Calculated properties

| Crystal | Symmetry | Method | In–Cl nearest-neighbor distance [Å] | Fr–Cl nearest-neighbor distance [Å] |
|---|---|---|---|---|
| Fr₂InCl₄ | I4/mmm | r2SCAN+rVV10 | 2.66 | 3.50 |